Compound & Symmetry & Case & Method & Remark & Result \\
\hline
Ga7Al3 & #12 & (100) surface, thickness t = 22.2 Å & rev-vdW-DF2 & doubtful & density of states within about 0.2 eV of the Fermi level 0.354 states/eV per atom \\
GaAlSeS & #156 & - & DFT (r2SCAN) & - & mean electron effective mass 0.56 m_e \\
Hf2ZrNbS8 & #6 & neutral V_S center (site 5 of 8), 24-atom host supercell & TASK & - & density of states within about 0.4 eV of the Fermi level 0.390 states/eV per atom \\
Rh2Pt & #139 & (100) surface, thickness t = 4.1 Å & mBEEF & - & work function 4.74 eV \\